[PBEsol] monoclinic AlH6IO4 (No. 15), point defect Te_I, substituted fraction x = 1/4: substitutional energy = 2.67 eV